Calculated properties

compound & system & functional & result \\
\hline
F in a subsurface interstitial site below the N-terminated (10-11) face of TaN in the ε phase & 1.2 F atoms/nm², most stable site 2.15 to 4.3 Å deep & rev-vdW-DF2 & signed vertical distance of F above the clean slab's top atoms -4.51 angstrom; shortest F–Ta distance 2.08 angstrom; shortest F–N distance 2.34 angstrom; QTAIM charge of F -0.76 e \\
substitutional F at a site 2.3 Å below the Ru(10-11) surface & - & rev-vdW-DF2 & signed vertical distance of F above the clean slab's top atoms -2.98 angstrom; F offset from the lattice site 0.71 angstrom; shortest F–Ru distance 2.27 angstrom; QTAIM charge of F -0.68 e; largest host-lattice atomic displacement u_max 0.08 angstrom \\